First-principles data

Q: What does GAM give for neutral V_Sr in SrHfIr2Al (I-4m2) (25-atom cell)?
A: The average DOS within approximately ±0.4 eV of the Fermi level is 0.520 states/eV per atom.